Calculated properties

1. non-crystalline In-Zn oxide of metal composition In:Zn = 2:1, O atom (neighbours Zn at 1.92 Å (which has 4 O), Zn at 2.02 Å (4 O), Zn at 2.05 Å (3 O), In at 2.23 Å (5 O); 2.67 Å from the defect) at interstitial H (charge -1; as H on metal; nearest metals Zn at 1.7 Å, In at 2.1 Å, In at 3.0 Å, Zn at 3.3 Å and In at 3.9 Å): LAK on r2SCAN geometries (remark: such values missed their lab check; a learned potential made the glass; usually not the lowest form at this charge) quadrupole coupling C_Q of ¹⁷O -1.26 MHz, field-gradient asymmetry η 0.38
2. Pt adatom on free-standing monolayer GaSe: dielectric-dependent range-separated hybrid r2SCAN most stable charge with Fermi level in mid gap 0.00 e, highest stable charge 1 e, lowest stable charge -2 e
3. MoF6* → MoF5* + F* on Mo(110) already carrying 14.3 × 10¹⁴ Al adatoms/cm², periodic surface cell of 1.12 square nanometres: rev-vdW-DF2 (remark: the saddle is mainly another motion than the bond's breaking) Mo-F distance in the transition state (breaking bond) 2.18 Å, magnitude of the transition state's imaginary frequency (rigid slab) 25 cm-1, net Bader charge on the adsorbate in the transition state -2.20 e, zero-point correction to the forward barrier 0.02 eV
4. one Xe atom on free-standing monolayer h-BN with a triangular 16-atom hole (ten B and six N) whose 12 rim atoms are replaced by O, physisorption site on the upper side (defect sides inequivalent after relaxation): HSE06-D3(BJ) on r2SCAN+rVV10 geometries calculated gap between the filled and empty levels at Γ (in a periodic sheet of 112 atoms) 6.05 eV
5. diamond-cubic Ge [Fd-3m], B on Ge's site next to S on Ge's site, in its lowest form at each charge: hybrid DFT (HSE06) change in formation energy at a hydrostatic volume change of -1.5% (charge +1, Fermi level at the valence band top) -99 meV, change in formation energy at a hydrostatic volume change of +1.5% (charge +1, Fermi level at the valence band top) 91 meV, change in formation energy at -2% biaxial strain in the (001) plane in the most favourable orientation (charge +1, Fermi level at the valence band top) -95 meV, change in formation energy at +2% biaxial strain in the (001) plane in the most favourable orientation (charge +1, Fermi level at the valence band top) 315 meV, change in formation energy at -1% strain under uniaxial stress along [110] in the most favourable orientation (charge +1, Fermi level at the valence band top) -14 meV, change in formation energy at +1% strain under uniaxial stress along [110] in the most favourable orientation (charge +1, Fermi level at the valence band top) 38 meV
6. perfect crystal of hcp Ru, 0 K tension perpendicular to (21-30), fixed in-plane lattice, zero shear, smallest oriented cell, no slip possible: DFT (r2SCAN) (remark: not checked against measurements) ideal tensile strength (the highest normal stress) 46.1 GPa
7. c-silicon, substitutional Se dopant (SeSi), electrically neutral: hybrid DFT (HSE06) (remark: rough, as its electronic state depends on the k-points; the force constants are rough) on-site force constant of Se (softest direction) 6.4 eV/Å², on-site force constant of Se (intermediate direction) 6.4 eV/Å², on-site force constant of Se (stiffest direction) 7.9 eV/Å²
8. gaseous MoH2(CH3O)Cp(CO)2: ωB97X-D3(BJ) (remark: a species has a lower, rearranged form) dipole moment 3.50 D
9. reaction Ti(cyclo[CCHCHCHCH])Cl3* → TiCl3* + cyclo[CCHCHCHCH]* on Si-terminated C49-TiSi2(021) (axes a < c < b): r2SCAN+rVV10//rev-vdW-DF2 (remark: the same calculation in rev-vdW-DF2 missed its lab check; the saddle has no imaginary mode on a rigid slab; a much lower path may exist; DFT didn't follow the whole path) activation barrier from the adsorbed reactant 1.30 eV
10. α-quartz SiO2(0001), F coverage 9.7 nm⁻², following replacement of 1.4 O nm⁻² with 2 F per replaced O, in-plane supercell area: 1.44 nm2: r2SCAN+rVV10 highest occupied level of the slab's upper half (relative to vacuum) -9.59 eV, lowest unoccupied level of the slab's upper half (relative to vacuum) -2.06 eV
11. gaseous Si(SiCl3)Cl, name: chloro(trichlorosilyl)silicon: G0W0@ωB97X-D3(BJ)//ωB97X-D3(BJ) (remark: not checked against measurements) binding energy of occupied level 10 (counted from the highest, with levels of like energy grouped) 25.5 eV, binding energy of occupied level 11 (counted from the highest, with levels of like energy grouped) 26.4 eV
12. ZrB2 [P6/mmm], Mn on B's site, rich limits set by the pure elements or spontaneous vacancies, ignoring other compounds: optB86b-vdW on r2SCAN geometries (remark: not checked against measurements; may not be converged with the cell's size) solution energy (Zr-rich, Mn from bulk Mn) 3.21 eV, solution energy (B-rich, Mn from bulk Mn) 4.79 eV
13. product complex of the gas-phase protolysis Ni(EtCp)2 + HCl → Ni(EtCp)Cl + EtCpH, triplet; EtCpH: 1-ethylcyclopentadiene: ωB97M-V//ωB97X-D3(BJ) (remark: not checked against measurements) enthalpy at 298 K relative to the separated reactants -37.4 kJ/mol
14. PH3 on H-terminated 4H-SiC(000-1), all top-layer C dangling bonds capped by H, molecular adsorption, coverage 1.02 nm⁻²: r2SCAN+rVV10 (remark: not checked against measurements) adsorption energy (negative if bound) -0.15 eV
15. amorphous Al2O3 film on amorphous InGaZnO4, added S atom (bonded to 2 O at 1.62 to 1.64 Å and 1 Al at 2.37 Å; 5.3 Å into the amorphous Al2O3 from the interface) at an O vacancy with added S (charge +4; 5.3 Å into the amorphous Al2O3 from the interface) in a stack: hybrid DFT (HSE06) (remark: one small model of the interface; includes a wider rearrangement of the stack; atoms move off their sites) intrinsic-atomic-orbital (IAO) charge of S (ground state) 0.96 e
16. water-induced Zn–Te bond scission in aqueous Zn(OH)(H2O)2-TeH (a molecular model of ZnTe), hydrolysis in pure water, 3 additional explicit water molecules: ωB97M-V/SMD//B3LYP-D4 (remark: this method missed its lab check; includes the metal's uptake of water; the metal may hold too few waters) electronic energy of the reactant complex relative to the separated reactants -71.1 kJ/mol, electronic energy of the product complex relative to the separated reactants -22.8 kJ/mol